Ba2RhCu3Sb4 (P-4m2) / r²SCAN / ρλ along the worst axis: 80.9 ×10⁻¹⁶ Ω m²